Simulation summary

At the HSE06 level, Fe on Zn's site in ZnInGaO4 (space group R3m) (ordered model, charge +2, 4 unpaired electrons) (remark: its small supercell probably lowers the symmetry) shows a distance from Fe to O (the nearest O) of 1.79 Å, a stretching force constant between Fe and O (the nearest O) of 11.1 eV/Å², a distance from Fe to O (the 2nd to 3rd nearest O) of 1.88 Å, a stretching force constant between Fe and O (the 2nd to 3rd nearest O) of 8.0 eV/Å², a distance from Fe to O (the 4th nearest O) of 1.89 Å and a stretching force constant between Fe and O (the 4th nearest O) of 7.1 eV/Å².